Bi3InSe6 (R3m) was studied in r²SCAN+rVV10, where its shear modulus equals 15.6 GPa, its Young's modulus equals 40.7 GPa, its Poisson ratio equals 0.30, its density equals 7.18 g/cm³, its hydrostatic bulk modulus equals 30.8 GPa and its universal anisotropy index equals 0.65. Within r²SCAN+rVV10, C16H16Ag2F6N2O6S4 (No. 2) is found to have a shear modulus of 5.2 GPa, a Young's modulus of 13.9 GPa, a Poisson ratio of 0.35, a density of 2.31 g/cm³, a hydrostatic bulk modulus of 15.1 GPa and a universal anisotropy index of 4.1. Within r²SCAN+rVV10, ordered W0.5Mo0.5Te2 (No. 8) is found to have a shear modulus of 21.1 GPa, a Young's modulus of 53.9 GPa, a Poisson ratio of 0.28, a density of 8.31 g/cm³, a hydrostatic bulk modulus of 29.0 GPa and a universal anisotropy index of 8.3. Within r2SCAN, PrRhO3 (Pnma) is found to have a shear modulus of 67.8 GPa, a Young's modulus of 183 GPa, a Poisson ratio of 0.35, a density of 7.83 g/cm³, a hydrostatic bulk modulus of 197 GPa and a universal anisotropy index of 1.2. Li5Sn2 (No. 166) was studied in r2SCAN, where its shear modulus equals 26.1 GPa, its Young's modulus equals 61.4 GPa, its Poisson ratio equals 0.18, its density equals 3.58 g/cm³, its hydrostatic bulk modulus equals 31.5 GPa and its universal anisotropy index equals 3.1. Experimentally, it has a density of 3.5 g/cm³ (rhombohedral, directly measured density). Hf3CuAu2Zn3 (No. 189) was studied in r2SCAN, where its shear modulus equals 71.4 GPa, its Young's modulus equals 184 GPa, its Poisson ratio equals 0.29, its density equals 12.8 g/cm³, its hydrostatic bulk modulus equals 146 GPa and its universal anisotropy index equals 0.57. V2Ru5P (No. 55) was studied in r2SCAN, where its shear modulus equals 144 GPa, its Young's modulus equals 371 GPa, its Poisson ratio equals 0.29, its density equals 10.2 g/cm³, its hydrostatic bulk modulus equals 291 GPa and its universal anisotropy index equals 0.22. Within r2SCAN, Ba3SrCa2 (P4/mmm) is found to have a shear modulus of 4.0 GPa, a Young's modulus of 10.7 GPa, a Poisson ratio of 0.33, a density of 2.83 g/cm³, a hydrostatic bulk modulus of 10.4 GPa and a universal anisotropy index of 9.7. ScFeZn (No. 74) was studied in r2SCAN, where its shear modulus equals 49.8 GPa, its Young's modulus equals 127 GPa, its Poisson ratio equals 0.28, its density equals 5.86 g/cm³, its hydrostatic bulk modulus equals 95.7 GPa and its universal anisotropy index equals 0.35. LaYMgIn (No. 216) was studied in r2SCAN, where its shear modulus equals 28.4 GPa, its Young's modulus equals 71.5 GPa, its Poisson ratio equals 0.26, its density equals 5.28 g/cm³, its hydrostatic bulk modulus equals 49.1 GPa and its universal anisotropy index equals 2.8. Within r2SCAN, FeRuP (Pnma) is found to have a shear modulus of 106 GPa, a Young's modulus of 272 GPa, a Poisson ratio of 0.29, a density of 8.82 g/cm³, a hydrostatic bulk modulus of 213 GPa and a universal anisotropy index of 0.06. La4Mn5Si4O22 (No. 12) was studied in r²SCAN+U, where its shear modulus equals 58.1 GPa, its Young's modulus equals 153 GPa, its Poisson ratio equals 0.32, its density equals 5.13 g/cm³, its hydrostatic bulk modulus equals 140 GPa and its universal anisotropy index equals 0.42. Ca3InGa2 (P4/mmm) was studied in r2SCAN, where its shear modulus equals 26.9 GPa, its Young's modulus equals 66.2 GPa, its Poisson ratio equals 0.23, its density equals 4.05 g/cm³, its hydrostatic bulk modulus equals 40.7 GPa and its universal anisotropy index equals 2.0. Within r2SCAN, V3W6Mo2 (No. 12) is found to have a shear modulus of 120 GPa, a Young's modulus of 314 GPa, a Poisson ratio of 0.31, a density of 14.4 g/cm³, a hydrostatic bulk modulus of 279 GPa and a universal anisotropy index of 0.18. Within r2SCAN, ordered Hf0.5Ti0.5Ir (No. 123) is found to have a shear modulus of 81.8 GPa, a Young's modulus of 219 GPa, a Poisson ratio of 0.34, a density of 15.7 g/cm³, a hydrostatic bulk modulus of 231 GPa and a universal anisotropy index of 0.19. Within r2SCAN, Zr7P4 (No. 12) is found to have a shear modulus of 69.7 GPa, a Young's modulus of 180 GPa, a Poisson ratio of 0.29, a density of 6.16 g/cm³, a hydrostatic bulk modulus of 144 GPa and a universal anisotropy index of 0.64.